First-principles data

α-Si3N4 (space group P31c), La on Si's site, on the 6c site with 4 N neighbours at a mean 1.74 Å by HSE06 (remark: this charge state isn't settled) -> distance between La and its nearest neighbor N in the -1 charge state 2.32 Å, off-center distance of the La dopant, charge state -1 2.21 Å, distance between La and its nearest neighbor N in the -2 charge state 2.41 Å, off-center distance of the La dopant, charge state -2 2.25 Å
InAl₇N₈ (space group Cm), lanthanum-on-indium substitution, an ordered alloy by HSE06 -> distance between La and its nearest neighbor N in the +1 charge state 2.23 Å, off-center distance of the La dopant, charge state +1 0.18 Å, distance between La and its nearest neighbor N in the 0 charge state 2.25 Å, off-center distance of the La dopant, charge state 0 0.04 Å